Simulation summary

Task: estimate the PET-MAD (a learned potential) result for O hopping along Si⁰-Si¹⁺-O at a Si(001)/SiO2 interface, model A (entry 16: Si-Si 2.34 Å, Si-O-Si 139°) with charge +1.
Answer: formation energy relative to the atom in crystalline Si and a host with the same charge -0.376 eV and energy change in the hop 4.49 eV

Task: estimate the r2SCAN (CP2K, relaxed, mesh: 1, test path: True) result for H hopping along O-Si⁴⁺-O at a thick rough Si(001)/SiO2 interface, model A (around 21: Si-O-Si 136° and 142°) at -1.5% strain with charge +1.
Answer: formation energy relative to the atom in crystalline Si and a host with the same charge -0.731 eV and migration barrier 1.33 eV

Q: What does r2SCAN (VASP, on a learned potential's structure) give for the elementary Li diffusion step along the O–Si⁴⁺–O linkage around site no. 22 at the model B Si(001)–SiO2 interface (θ(Si–O–Si) = 150° and 152°, charge +1)?
A: The formation energy relative to the atom in crystalline Si and a host with the same charge is -1.75 eV and the migration barrier is 0.154 eV.

Task: estimate the PET-MAD (a learned potential) result for B hopping along Si²⁺-O-Si⁴⁺ at a Si(001)/SiO2 interface, model A (across 27: Si-O-Si 161°) at -2.0% strain with charge +1.
Answer: formation energy relative to the atom in crystalline Si and a host with the same charge 3.21 eV and migration barrier 0.793 eV

Q: What does HSE06 give for the elementary fluorine diffusion step along Si⁰–Si³⁺–O in structure A of the (111)-oriented Si–SiO2 interface (-1 charge state, entry 45 with Si–Si = 2.36 Å and Si–O–Si = 141°)?
A: The formation energy relative to the atom in crystalline Si and a host with the same charge is -0.883 eV, the energy change in the hop is -1.51 eV and the migration barrier is 0 eV.